Calculated properties

At the PW6B95-D3(BJ)//ωB97X-D3(BJ) level, the exchange reaction Sn(C2H5)2(CH3)2(g) + Zn(C2H5)2(g) → Sn(C2H5)3(CH3)(g) + Zn(C2H5)(CH3)(g) (remark: not checked against measurements) shows a H(products) − H(reactants) at 298 K of -8.0 kJ/mol.

At the ωB97M-V//ωB97X-D3(BJ) level, the gas-phase abstraction Ni(dmap)2 + CH3 → Ni(CH3N(CH3)CH2CH(CH2)O)(dmap) + CH4 (dmap: 1-dimethylamino-2-propoxide) (remark: this method missed its lab check on transition metals' reaction enthalpies) shows a H(products) − H(reactants) at 298 K of -10.7 kJ/mol, a ΔG_rxn (100 °C, 1 bar) of -14.2 kJ/mol, a ΔG_rxn (200 °C, 1 bar) of -15.0 kJ/mol, a ΔG_rxn (300 °C, 1 bar) of -15.8 kJ/mol and a ΔG_rxn (400 °C, 1 bar) of -16.6 kJ/mol.

According to CCSD(T)//ωB97X-D3(BJ), the gas-phase reaction between GeH4 and CF3 yielding GeH3 and CHF3 by abstraction has a H(products) − H(reactants) at 298 K of -86.5 kJ/mol.

At the PBE0-D3(BJ)//ωB97X-D3(BJ) level, the gas-phase protolysis Ti(CH3)2Cp2 + HCl → Ti(CH3)2CpCl + CpH (remark: the same calculation in ωB97M-V missed its lab check on transition metals' reaction enthalpies) shows a H(products) − H(reactants) at 298 K of -25.9 kJ/mol.

According to PW6B95-D3(BJ)//ωB97X-D3(BJ), the exchange reaction NiCl2(g) + SiH2I2(g) → NiClI(g) + SiH2ClI(g) (remark: not checked against measurements) has a H(products) − H(reactants) at 298 K of -32.5 kJ/mol.

According to PBE0-D3(BJ)//ωB97X-D3(BJ), Cu(acac)2 + SiH2Cl2 → Cu(SiHCl2)(acac) + Hacac (gas-phase silylation) (Hacac: acetylacetone (enol), acac: acetylacetonate) (remark: not checked against measurements) has a H(products) − H(reactants) at 298 K of 98.2 kJ/mol.

At the PW6B95-D3(BJ)//ωB97X-D3(BJ) level, the gas-phase protolysis Sc(Me-amd)3 + H2O2 → Sc(Me-amd)2(OOH) + HMe-amd (HMe-amd: N,N'-dimethylacetamidine, Me-amd: N,N'-dimethylacetamidinate) (remark: the same calculation in ωB97M-V missed its lab check on transition metals' reaction enthalpies) shows a H(products) − H(reactants) at 298 K of -17.1 kJ/mol.

According to PBE0-D3(BJ)//ωB97X-D3(BJ), the gas-phase abstraction Al(N(CH3)2)3 + H → Al(CH3NCH2)(N(CH3)2)2 + H2 has a H(products) − H(reactants) at 298 K of -51.0 kJ/mol.

At the CCSD(T)//ωB97X-D3(BJ) level, the gas-phase oxidative-addition pathway from Ir(CH2CHCH2)(CO)2 + HI to IrH(CH2CHCH2)I(CO)2 (remark: the same calculation in ωB97M-V missed its lab check on transition metals' reaction enthalpies; the path may end in a higher isomer of the product) shows a H(products) − H(reactants) at 298 K of -119.4 kJ/mol.

At the PW6B95-D3(BJ)//ωB97X-D3(BJ) level, Ti(CH3)Cl3 + SiF2 → Ti(SiClF2)(CH3)Cl2 (insertion, gas phase) (remark: the same calculation in ωB97M-V missed its lab check on transition metals' reaction enthalpies) shows a H(products) − H(reactants) at 298 K of -43.5 kJ/mol.

At the ωB97M-V//ωB97X-D3(BJ) level, the gas-phase protolysis Rh(EtCp)(CO)2 + CH3CH2OH → Rh(CH3CH2O)(CO)2 + EtCpH (EtCpH: 1-ethylcyclopentadiene) (remark: this method missed its lab check on transition metals' reaction enthalpies) shows a H(products) − H(reactants) at 298 K of 151.7 kJ/mol, a ΔG_rxn (100 °C, 1 bar) of 146.9 kJ/mol, a ΔG_rxn (200 °C, 1 bar) of 145.5 kJ/mol, a ΔG_rxn (300 °C, 1 bar) of 144.2 kJ/mol and a ΔG_rxn (400 °C, 1 bar) of 142.8 kJ/mol.

According to PW6B95-D3(BJ)//ωB97X-D3(BJ), the gas-phase protolysis SiHCl2CH3 + HCl → SiHCl3 + CH4 has a H(products) − H(reactants) at 298 K of -84.2 kJ/mol.

At the PBE0-D3(BJ) level, the gas-phase reaction CH3CH2N(CH3)CH3 → CH3CH2NCH3 + CH3 (remark: not checked against measurements) shows a 298 K enthalpy of reaction of 311.1 kJ/mol and an entropy change of the reaction at 298 K and 1 bar of 176 J/(mol K).

At the r2SCAN-D4//ωB97X-D3(BJ) level, the gas-phase ligand exchange Pt(CH3)3Cp + SiH3N(CH3)2 → Pt(N(CH3)2)(CH3)2Cp + SiH3CH3 (remark: not checked against measurements) shows a H(products) − H(reactants) at 298 K of 62.2 kJ/mol.

At the PBE0-D3(BJ)//ωB97X-D3(BJ) level, the gas-phase ligand exchange Mo(CH3)Cl3 + Al(CH3)3 → Mo(CH3)2Cl2 + Al(CH3)2Cl (remark: not checked against measurements) shows a H(products) − H(reactants) at 298 K of -41.8 kJ/mol.

According to r2SCAN-D4//ωB97X-D3(BJ), the gas-phase protolysis Cu(acac)2 + HN(CH3)2 → Cu(N(CH3)2)(acac) + Hacac (Hacac: acetylacetone (enol), acac: acetylacetonate) (remark: the same calculation in ωB97M-V missed its lab check on transition metals' reaction enthalpies) has a H(products) − H(reactants) at 298 K of 75.3 kJ/mol.

According to ωB97M-V//ωB97X-D3(BJ), the gas-phase proton-transfer reaction MoOCl3F + HF → MoOCl2F2 + HCl (remark: this method missed its lab check on transition metals' reaction enthalpies) has a H(products) − H(reactants) at 298 K of -22.8 kJ/mol, a ΔG_rxn (100 °C, 1 bar) of -21.4 kJ/mol, a ΔG_rxn (200 °C, 1 bar) of -21.0 kJ/mol, a ΔG_rxn (300 °C, 1 bar) of -20.5 kJ/mol and a ΔG_rxn (400 °C, 1 bar) of -20.1 kJ/mol.

According to r2SCAN-D4//ωB97X-D3(BJ), the gas-phase silylation Ni(CH2CHCH2)Cp + SiHCl3 → Ni(SiCl3)Cp + CH3CHCH2 (remark: not checked against measurements; a ground state's spin is unsure) has a H(products) − H(reactants) at 298 K of 71.4 kJ/mol.

According to ωB97M-V//ωB97X-D3(BJ), the gas-phase protolysis Cu(P(CH3)3)(acac) + HI → Cu(P(CH3)3)I + Hacac (Hacac: acetylacetone (enol), acac: acetylacetonate) (remark: this method missed its lab check on transition metals' reaction enthalpies) has a H(products) − H(reactants) at 298 K of -75.1 kJ/mol, a ΔG_rxn (100 °C, 1 bar) of -81.3 kJ/mol, a ΔG_rxn (200 °C, 1 bar) of -83.2 kJ/mol, a ΔG_rxn (300 °C, 1 bar) of -85.0 kJ/mol and a ΔG_rxn (400 °C, 1 bar) of -86.7 kJ/mol.

At the r2SCAN-D4//ωB97X-D3(BJ) level, the protolysis reaction Ti(CH3)Cl3(g) + (CH3)3CNH2(g) → Ti((CH3)3CNH)Cl3(g) + CH4(g) (remark: the same calculation in ωB97M-V missed its lab check on transition metals' reaction enthalpies) shows a H(products) − H(reactants) at 298 K of -126.2 kJ/mol.

At the ωB97M-V//ωB97X-D3(BJ) level, the gas-phase protolysis Pt(CH3)(cod)(OH) + H2O → Pt(cod)(OH)2 + CH4 (cod: 1,5-cyclooctadiene) (remark: this method missed its lab check on transition metals' reaction enthalpies) shows a H(products) − H(reactants) at 298 K of -8.1 kJ/mol, a ΔG_rxn (100 °C, 1 bar) of -2.7 kJ/mol, a ΔG_rxn (200 °C, 1 bar) of -1.3 kJ/mol, a ΔG_rxn (300 °C, 1 bar) of 0.1 kJ/mol and a ΔG_rxn (400 °C, 1 bar) of 1.6 kJ/mol.

According to r2SCAN-D4//ωB97X-D3(BJ), the gas-phase abstraction Mo(PhEt)2 + CH3 → Mo(cyclo[C(CHCH3)CHCHCHCHCH])(PhEt) + CH4 (PhEt: ethylbenzene) (remark: the same calculation in ωB97M-V missed its lab check on transition metals' reaction enthalpies) has a H(products) − H(reactants) at 298 K of -76.6 kJ/mol.

According to ωB97M-V//ωB97X-D3(BJ), the exchange reaction SiH(CH2CH3)2(CH3)(g) + Zn(C2H5)2(g) → SiH(CH2CH3)3(g) + Zn(C2H5)(CH3)(g) (remark: not checked against measurements) has a H(products) − H(reactants) at 298 K of -10.5 kJ/mol, a ΔG_rxn (100 °C, 1 bar) of -8.0 kJ/mol, a ΔG_rxn (200 °C, 1 bar) of -7.1 kJ/mol, a ΔG_rxn (300 °C, 1 bar) of -6.3 kJ/mol and a ΔG_rxn (400 °C, 1 bar) of -5.4 kJ/mol.

At the PBE0-D3(BJ)//ωB97X-D3(BJ) level, the gas-phase silylation Pt(CH3)2(COD) + Si2Cl6 → Pt(SiCl3)(CH3)(COD) + SiCl3CH3 (cod: 1,5-cyclooctadiene) (remark: not checked against measurements) shows a H(products) − H(reactants) at 298 K of -147.5 kJ/mol.